crystal	case	functional	remark	shift of the electron barrier (positive if the effective work function rises) [eV]
fluorine on oxygen's site in a stack of monoclinic HfO₂(010) sandwiched between TiN(001) electrodes with 7.5 more oxygen atoms per nm²	distance to the outermost electrode plane 1.6 Å, interface 1, neighbours: 1 Hf, 1 Ti, sheet density 9.4×10¹³ cm⁻²	LAK	one site in one model; only its sign was checked against measurements	-0.08
F interstitial in a stack of monoclinic ZrO₂(010) between two TiN(001) electrodes	N = 9.2×10¹³ cm⁻², 1.9 Å from the electrode's outermost plane at interface 1	HSE06	one site in one model; the defect moves or rebonds away from this site; only its sign was checked against measurements	0.09
Cl on O's site in a stack of amorphous HfO2 between W(110) electrodes with 6.2 more O per nm²	1.6 Å from the electrode's outer plane at interface 1, at a site bonded to 1 Hf + 2 W, 8.8×10¹³ per cm²	LAK	one site in one model; includes a wider rearrangement of the stack; only its sign was checked against measurements	-0.12
Al_Zr defect in an MIM stack of orthorhombic Hf₀.₅Zr₀.₅O₂ between TiN(111) electrodes with an excess of 5.6 O/nm²	6.3×10¹³ defects/cm² in orthorhombic Hf₀.₅Zr₀.₅O₂, on a site with 6 O neighbors, 3.1 Å from the electrode's surface plane at interface 2	PBEsol	one site in one model; the oxide holds a little charge at the Fermi level; only its sign was checked against measurements	0.09